DFT results

r²SCAN+rVV10 run on CdGeSe (P3m1) finished: formation energy from the elements = 0.0 eV atom⁻¹
rVV10 run on C22H2F10O2S3 (P-1) finished: formation energy from the elements = -0.5 eV atom⁻¹
SevenNet-0 (machine-learned potential) run on SmNi2Sb2 (I4/mmm) (remark: not the ground state) finished: formation energy from the elements = -0.6 eV atom⁻¹
HSE06 run on Sn3Pb2Si3 (P3m1) finished: formation energy from the elements = 0.3 eV atom⁻¹
r²SCAN run on CsPo (P63/mmc) finished: formation energy from the elements = -0.9 eV atom⁻¹
PET-MAD-S 1.6 (machine-learned potential) run on BeHgGe2N4 (C222) finished: formation energy from the elements = 0.6 eV atom⁻¹
optB88-vdW run on HfTiNi (Pnma) (remark: doubtful: it includes the strain energy of another functional's geometry) finished: formation energy from the elements = -0.3 eV atom⁻¹
WC run on Ba2LaBiO6 (C2/m) (remark: doubtful: it includes the strain energy of another functional's geometry) finished: formation energy from the elements = -2.4 eV atom⁻¹
PBEsol run on HfTaGaC (P-3m1) finished: formation energy from the elements = -0.7 eV atom⁻¹
BEEF-vdW run on W2MoCo (R-3m) (remark: doubtful: it includes the strain energy of another functional's geometry) finished: formation energy from the elements = 0.4 eV atom⁻¹
LAK run on silver dicyanamide (AgC2N3) (Pnma) (remark: doubtful: it includes the strain energy of another functional's geometry) finished: formation energy from the elements = 0.3 eV atom⁻¹
RPA@PBEsol run on Hf2AlN (R3m) (remark: doubtful: it includes the strain energy of another functional's geometry) finished: formation energy from the elements = -1.0 eV atom⁻¹
HSE06 run on CdPb3Se2Te2 (R3m) finished: formation energy from the elements = -0.5 eV atom⁻¹
optB88-vdW run on Sr2HfNbSe6 (P4/mmm) finished: formation energy from the elements = -1.4 eV atom⁻¹
PBEsol run on ScSnCl5 (Immm) finished: formation energy from the elements = -1.6 eV atom⁻¹
MACE-MPA-0 (machine-learned potential) run on ZrPt3Ge2Si2 (Pm) finished: formation energy from the elements = -0.5 eV atom⁻¹
MS-PBEl run on Hf2Sn3Se10 (C2/m) (remark: doubtful: it includes the strain energy of another functional's geometry) finished: formation energy from the elements = -0.7 eV atom⁻¹
r²SCAN run on MgSbSe2I (C2/m) finished: formation energy from the elements = -0.9 eV atom⁻¹
PBEsol run on CdBi2S4 (C2/m) finished: formation energy from the elements = -0.5 eV atom⁻¹
r²SCAN run on Ti5Mg2 (C2/m) finished: formation energy from the elements = 0.2 eV atom⁻¹
PBEsol run on ZrTi3V8N4 (I4mm) finished: formation energy from the elements = -1.0 eV atom⁻¹
rVV10 run on Ge4H8N2S2 (C2/c) finished: formation energy from the elements = 0.1 eV atom⁻¹
BEEF-vdW run on Cs2SrClI3 (Immm) finished: formation energy from the elements = -2.0 eV atom⁻¹
AM05 run on HgIn7 (Fm-3m) (remark: doubtful: it includes the strain energy of another functional's geometry) finished: formation energy from the elements = -0.1 eV atom⁻¹